Computed values

- (11-20)-oriented rhombohedral CdGeP2 surface (R3m, #160), 4.0 Å film: DFT (PBEsol) CBM depth below vacuum 4.4 eV [measured: CdGeP2 (chalcopyrite, I-42d): electron affinity 3.98 eV]